| Formula | Space group | Theory | Result | expt. |
|---|---|---|---|---|
| BiGaTeO6 | P321 | r2SCAN | density 7.37 g/cm³; cohesive energy 4.15 eV/atom | - |
| ilmenite-type zinc tin trioxide | R-3 | r2SCAN | density 6.75 g/cm³; energy above competing phases 54 meV/atom; cohesive energy 4.34 eV/atom | - |
| Cu4TiS4 | I-42m | r2SCAN | density 4.63 g/cm³; energy above competing phases -52 meV/atom; cohesive energy 4.29 eV/atom | - |
| MgCdTeSe | R3m | r2SCAN+rVV10 | density 4.69 g/cm³; energy above competing phases 72 meV/atom; cohesive energy 3.01 eV/atom | - |
| Rb4OBr2 | I4/mmm | r2SCAN+rVV10 | density 3.47 g/cm³; energy above competing phases 17 meV/atom; cohesive energy 2.92 eV/atom | - |
| Ni7Bi16CaO48 | C2/m | r2SCAN+U | density 8.23 g/cm³; energy above competing phases 22 meV/atom; states at Fermi level 0.02 per eV per atom | - |
| Sn3CuK | I4mm | r2SCAN | density 5.80 g/cm³; energy above competing phases 24 meV/atom; cohesive energy 3.02 eV/atom; states at Fermi level 0.33 per eV per atom | - |
| Cu2InGaTe4 | I-4 | r2SCAN | density 5.93 g/cm³; energy above competing phases 4 meV/atom; cohesive energy 3.11 eV/atom | - |
| Y2Mo3O12 (yttrium molybdate) | Pba2 | r2SCAN | density 3.86 g/cm³; energy above competing phases 7 meV/atom; cohesive energy 6.21 eV/atom | Y2Mo3O12 (tetragonal, P-421m): density = 4.79 g/cm³ |
| ZrTaN | P3m1 | r2SCAN | density 10.81 g/cm³; energy above competing phases 139 meV/atom; cohesive energy 7.31 eV/atom; states at Fermi level 0.22 per eV per atom | - |
| half-Heusler IrZrAs | - | r2SCAN | density 10.38 g/cm³; energy above competing phases -47 meV/atom; cohesive energy 6.28 eV/atom | - |
| Ru2Mg3La3 | C2/m | r2SCAN | density 5.56 g/cm³; energy above competing phases 45 meV/atom; cohesive energy 3.89 eV/atom; states at Fermi level 0.82 per eV per atom | - |
| CuAg2PS4 | Pmn21 | r2SCAN | density 4.58 g/cm³; energy above competing phases 19 meV/atom; cohesive energy 3.39 eV/atom | - |
| MnZnS2 | P3m1 | r2SCAN+rVV10 | density 3.78 g/cm³; energy above competing phases 18 meV/atom; cohesive energy 3.85 eV/atom | - |
| Ti(CO3)2 (titanium(IV) carbonate) | P21/c | r2SCAN | density 2.67 g/cm³; energy above competing phases 47 meV/atom; cohesive energy 6.08 eV/atom | - |
| Sc5PS4 | Immm | r2SCAN | density 3.56 g/cm³; energy above competing phases 9 meV/atom; cohesive energy 5.59 eV/atom; states at Fermi level 0.47 per eV per atom | - |